DFT results

r2SCAN meta-GGA predicts that ZnTe:I (F-43m, [I] = 1.1×10²¹ cm⁻³, 6.25% of the Te sublattice) (without spin-orbit coupling, r2SCAN+rVV10 cell size and shape kept as before doping, periodically spaced neutral dopants) (remark: not checked against measurements) has a root-mean-square matrix element for electron scattering by dopants, multiplied by the cell volume, at wavevector transfer 1.03 Å⁻¹ and 0.39 eV from the band edge of 27 eV Å³. HSE06 on r²SCAN geometries gives ZnSe:Br (F-43m, [Br] = 1.4×10²¹ cm⁻³, 6.25% of the Se sublattice) (neutral dopants on a regular lattice, r2SCAN cell of the dopant-free crystal, SOC off) (remark: not checked against measurements) a root-mean-square matrix element for electron scattering by dopants, multiplied by the cell volume, at wavevector transfer 1.11 Å⁻¹ and 1.25 eV from the band edge of 27 eV Å³. TASK on r²SCAN geometries predicts that zinc-blende SiC (3C, F-43m) with 6.25% Se substitution on the C sublattice (3.0×10²¹ dopants/cm³) (neutral dopants on a regular lattice, r2SCAN cell of the dopant-free crystal, SOC off) (remark: not checked against measurements) has a root-mean-square matrix element for electron scattering by dopants, multiplied by the cell volume, at wavevector transfer 1.44 Å⁻¹ and 0.00 eV from the band edge of 170 eV Å³. r2SCAN meta-GGA predicts that Zn2SnO4 (P4122) with Hf on 12.5% of the Sn sites (1.5×10²¹ cm⁻³) (periodic array of neutral dopants, at the undoped r2SCAN lattice, no spin-orbit coupling) (remark: not checked against measurements) has a root-mean-square matrix element for electron scattering by dopants, multiplied by the cell volume, at wavevector transfer 0.81 Å⁻¹ and 1.69 eV from the band edge of 43 eV Å³. LAK on r²SCAN geometries gives BAs:C (F-43m, [C] = 1.1×10²¹ cm⁻³, 3.12% of the B sublattice) (neutral dopants on a regular lattice, r2SCAN cell of the dopant-free crystal, SOC off) (remark: not checked against measurements) a root-mean-square matrix element for electron scattering by dopants, multiplied by the cell volume, at wavevector transfer 0.66 Å⁻¹ and 0.01 eV from the band edge of 60 eV Å³. r2SCAN meta-GGA gives InAs (space group F-43m) doped with 5.6×10²⁰ cm⁻³ Zr occupying 3.12% of the In sublattice (periodic array of neutral dopants, at the undoped r2SCAN+rVV10 lattice, site symmetry 222, no spin-orbit coupling) (remark: not checked against measurements; another form is close in energy, and other methods may prefer it; dopant states pin the Fermi level, so the carrier count is an estimate) a root-mean-square matrix element for electron scattering by dopants, multiplied by the cell volume, at wavevector transfer 0.90 Å⁻¹ and 1.27 eV from the band edge of 120 eV Å³. r2SCAN meta-GGA gives anatase TiO2 (I41/amd) with Sb on 1.56% of the Ti sites (4.6×10²⁰ cm⁻³) (periodic array of neutral dopants, at the undoped r2SCAN lattice, no spin-orbit coupling) (remark: not checked against measurements) a root-mean-square matrix element for electron scattering by dopants, multiplied by the cell volume, at wavevector transfer 0.66 Å⁻¹ and 0.12 eV from the band edge of 38 eV Å³. r2SCAN meta-GGA predicts that InGaZnO4 (R3m) with B on 25% of the Zn sites (3.1×10²¹ cm⁻³) (crystal with Ga and Zn in separate layers, periodic array of neutral dopants, at the undoped r2SCAN lattice, site symmetry m, no spin-orbit coupling) (remark: not checked against measurements; the host is distorted throughout the cell; another form is close in energy, and other methods may prefer it) has a root-mean-square matrix element for electron scattering by dopants, multiplied by the cell volume, at wavevector transfer 1.12 Å⁻¹ and 2.69 eV from the band edge of 54 eV Å³. HSE06 on r²SCAN geometries gives BP:Si (F-43m, [Si] = 2.7×10²¹ cm⁻³, 6.25% of the B sublattice) (neutral dopants on a regular lattice, r2SCAN cell of the dopant-free crystal, SOC off) (remark: not checked against measurements) a root-mean-square matrix element for electron scattering by dopants, multiplied by the cell volume, at wavevector transfer 1.39 Å⁻¹ and 0.10 eV from the band edge of 37 eV Å³. HSE06 on r²SCAN geometries gives AlAs (space group F-43m) doped with 6.8×10²⁰ cm⁻³ S occupying 3.12% of the As sublattice (neutral dopants on a regular lattice, r2SCAN cell of the dopant-free crystal, SOC off) (remark: not checked against measurements) a root-mean-square matrix element for electron scattering by dopants, multiplied by the cell volume, at wavevector transfer 1.11 Å⁻¹ and 0.00 eV from the band edge of 54 eV Å³. HSE06 on r²SCAN geometries predicts that diamond (Fd-3m) with Ge on 3.12% of the C sites (5.5×10²¹ cm⁻³) (periodic array of neutral dopants, at the undoped r2SCAN lattice, no spin-orbit coupling) (remark: not checked against measurements) has a root-mean-square matrix element for electron scattering by dopants, multiplied by the cell volume, at wavevector transfer 1.25 Å⁻¹ and 0.34 eV from the band edge of 23 eV Å³.